Calculated properties

At the HSE06 on r2SCAN+rVV10 geometries level, rock salt GaN with Cr on 8.33% of the cation sites (stress-free, one quasi-random Ga44Cr4N48 cell) (remark: the same calculation in r2SCAN+rVV10 missed its lab check; an electronic state is unsure) shows an energy relative to the wurtzite phase of 739.0 meV per formula unit.
According to HSE06 on r2SCAN+rVV10 geometries, rock salt-type ZnO:Li,Ga (25% Li, 25% Ga, relative to all cations) (cell and ions relaxed to zero stress, single Zn₂₄Li₁₂Ga₁₂O₄₈ SQS cell) (remark: the same calculation in r2SCAN+rVV10 missed its lab check) has an energy relative to the wurtzite phase of 91.5 meV per formula unit.
According to r2SCAN meta-GGA, magnesium and vanadium co-doped AlN, hexagonal BN-like polymorph with planarity enforced, 8.33% and 4.17% of cation sites respectively (cell and ions relaxed to zero stress, single Al₄₂Mg₄V₂N₄₈ SQS cell) (remark: not checked against measurements) has an energy relative to the wurtzite phase of 176.0 meV per formula unit.
At the r2SCAN meta-GGA level, rock salt-type AlN:Ca,Sn (16.7% Ca, 16.7% Sn, relative to all cations) (cell and ions relaxed to zero stress, single Al₃₂Ca₈Sn₈N₄₈ SQS cell) (remark: the same calculation in r2SCAN+rVV10 missed its lab check) shows an energy relative to the wurtzite phase of 372.3 meV per formula unit.
According to r2SCAN+rVV10, beryllium and zirconium co-doped AlN, hexagonal BN-like polymorph with planarity enforced, 12.5% and 12.5% of cation sites respectively (cell and ions relaxed to zero stress, single Al₃₆Be₆Zr₆N₄₈ SQS cell) (remark: not checked against measurements) has an energy relative to the wurtzite phase of 172.7 meV per formula unit.
According to DFT-LDA, calcium and tin co-doped GaN, hexagonal BN-like polymorph with planarity enforced, 12.5% and 12.5% of cation sites respectively (cell and ions relaxed to zero stress, single Ga₃₆Ca₆Sn₆N₄₈ SQS cell) (remark: not checked against measurements) has an energy relative to the wurtzite phase of 334.3 meV per formula unit.
At the r2SCAN meta-GGA level, magnesium and molybdenum co-doped GaN, hexagonal BN-like polymorph with planarity enforced, 12.5% and 4.17% of cation sites respectively (cell and ions relaxed to zero stress, single Ga₄₀Mg₆Mo₂N₄₈ SQS cell) (remark: not checked against measurements) shows an energy relative to the wurtzite phase of 339.9 meV per formula unit.
According to HSE06 on r2SCAN+rVV10 geometries, zinc blende AlN co-doped with 16.7% Be and 16.7% Si on the cation sites (cell and ions relaxed to zero stress, single Al₃₂Be₈Si₈N₄₈ SQS cell) (remark: not checked against measurements) has an energy relative to the wurtzite phase of 13.9 meV per formula unit.
According to r2SCAN meta-GGA, Mg-doped layered hexagonal BeO (16.7% of cation sites, layers held flat) (cell and ions relaxed to zero stress, single Be₄₀Mg₈O₄₈ SQS cell) (remark: not checked against measurements) has an energy relative to the wurtzite phase of 238.9 meV per formula unit.
According to DFT (PBEsol), zinc-blende-type ZnO alloyed with Ga, with cation-site fractions of 4.17% Ga and 2.08% compensating vacancies (cell and ions relaxed to zero stress, single Zn₄₅Ga₂O₄₈ SQS cell) (remark: not checked against measurements) has an energy relative to the wurtzite phase of 15.1 meV per formula unit.
At the r2SCAN meta-GGA level, layered hexagonal (held flat) AlN with B on 8.33% of the cation sites and La on 8.33% of the cation sites (stress-free, one quasi-random Al40B4La4N48 cell) (remark: not checked against measurements) shows an energy relative to the wurtzite phase of 304.9 meV per formula unit.
According to HSE06 on r2SCAN+rVV10 geometries, layered hexagonal (held flat) AlN with Mg on 25% of the cation sites and Hf on 25% of the cation sites, with the dopants confined to every second basal plane (no external stress, supercell composition Al₂₄Mg₁₂Hf₁₂N₄₈) (remark: not checked against measurements) has an energy relative to the wurtzite phase of 44.2 meV per formula unit.
According to r2SCAN+rVV10, Cd-doped zinc-blende ZnS (33.3% of cations replaced) (cell and ions relaxed to zero stress, single Zn₃₂Cd₁₆S₄₈ SQS cell) (remark: not checked against measurements) has an energy relative to the wurtzite phase of -4.8 meV per formula unit.
According to DFT (PBEsol), rock salt-type Al₀.₇₅Sc₀.₂₅N:Ca,Si (2.08% Ca, 2.08% Si, relative to all cations) (cell and ions relaxed to zero stress, single Al₃₄Sc₁₂SiCaN₄₈ SQS cell) (remark: the same calculation in r2SCAN+rVV10 missed its lab check) has an energy relative to the wurtzite phase of 97.3 meV per formula unit.
According to DFT (PBEsol), rock salt Al0.75Sc0.25N with Zn on 2.08% of the cation sites and Hf on 2.08% of the cation sites (stress-free, one quasi-random Al34Sc12HfZnN48 cell) (remark: the same calculation in r2SCAN+rVV10 missed its lab check) has an energy relative to the wurtzite phase of 80.0 meV per formula unit.
According to r2SCAN+rVV10, ZnO in the zinc blende structure with S on 2.08% of anion sites (no external stress, supercell composition Zn₄₈O₄₇S) (remark: not checked against measurements) has an energy relative to the wurtzite phase of 16.1 meV per formula unit.
At the r2SCAN meta-GGA level, layered hexagonal Al₀.₇₅Sc₀.₂₅N (layers constrained to be planar) co-doped with 8.33% Ti on the cation sublattice and 8.33% C on the anion sublattice (cell and ions relaxed to zero stress, single Al₃₂Sc₁₂Ti₄C₄N₄₄ SQS cell) (remark: not checked against measurements) shows an energy relative to the wurtzite phase of 97.6 meV per formula unit.
At the HSE06 on r2SCAN+rVV10 geometries level, rocksalt-structured Zn₀.₆₇Mg₀.₃₃O with substitutional Al (8.33% of cation sites) and charge-compensating cation vacancies (4.17% of cation sites) (cell and ions relaxed to zero stress, single Zn₂₆Mg₁₆Al₄O₄₈ SQS cell) (remark: the same calculation in r2SCAN+rVV10 missed its lab check) shows an energy relative to the wurtzite phase of 50.1 meV per formula unit.
According to HSE06 on r2SCAN+rVV10 geometries, rock salt-type AlN:Ga,La (8.33% Ga, 8.33% La, relative to all cations) (cell and ions relaxed to zero stress, single Al₄₀Ga₄La₄N₄₈ SQS cell) (remark: the same calculation in r2SCAN+rVV10 missed its lab check) has an energy relative to the wurtzite phase of 502.8 meV per formula unit.
At the r2SCAN meta-GGA level, layered hexagonal ZnO, held flat, with Sn substituted on 4.17% of cation sites and 4.17% of cation sites left vacant for charge compensation (cell and ions relaxed to zero stress, single Zn₄₄Sn₂O₄₈ SQS cell) (remark: not checked against measurements) shows an energy relative to the wurtzite phase of 68.6 meV per formula unit.
At the r2SCAN+rVV10 level, zinc blende BeO with Zn on 4.17% of the cation sites (stress-free, one quasi-random Be46Zn2O48 cell) (remark: not checked against measurements) shows an energy relative to the wurtzite phase of 12.7 meV per formula unit.
At the r2SCAN meta-GGA level, layered hexagonal (held flat) Zn0.67Mg0.33O with Zr on 4.17% of the cation sites and compensating vacancies on 4.17% of the cation sites (stress-free, one quasi-random Zn28Mg16Zr2O48 cell) (remark: not checked against measurements) shows an energy relative to the wurtzite phase of 21.6 meV per formula unit.
According to r2SCAN+rVV10, layered hexagonal Zn₀.₆₇Mg₀.₃₃O, held flat, with La substituted on 8.33% of cation sites and 4.17% of cation sites left vacant for charge compensation (cell and ions relaxed to zero stress, single Zn₂₆Mg₁₆La₄O₄₈ SQS cell) (remark: not checked against measurements) has an energy relative to the wurtzite phase of 72.6 meV per formula unit.
According to HSE06 on r2SCAN+rVV10 geometries, selenium-substituted Zn₀.₆₇Mg₀.₃₃O in the layered hexagonal structure held planar, with 8.33% of anion sites occupied by Se (cell and ions relaxed to zero stress, single Zn₃₂Mg₁₆O₄₄Se₄ SQS cell) (remark: not checked against measurements) has an energy relative to the wurtzite phase of 125.8 meV per formula unit.